crystal; space group; functional; remark; maximum zone-center phonon frequency (no LO-TO splitting) [cm^-1]
Pd4Au2Ag3; C2/m, #12; PET-OMat-S (machine-learned potential); without LO-TO splitting; 174